c-boron nitride, Ni-on-B substitution, charge -1, spin 1, about Cs symmetry, nucleus: Ni with 4 N at 1.81 to 1.82 Å, part of the defect and with the most spin
functional: DD-PBE0 on HSE06 geometries
remark: transition-metal guests' couplings missed their lab check; the orbital term is left out, and may be large
axial nickel-61 hyperfine coupling constant b (convention A∥ = a + 2b): 20.6 MHz

zincblende SiGe, Ni-on-Si substitution, an ordered alloy, charge -2, spin 1, about C3v symmetry, nucleus: Ni with 4 Ge at 2.33 Å, part of the defect and with the most spin
functional: DD-PBE0 on HSE06 geometries
remark: transition-metal guests' couplings missed their lab check; the orbital term is left out, and may be large
axial nickel-61 hyperfine coupling constant b (convention A∥ = a + 2b): 12.4 MHz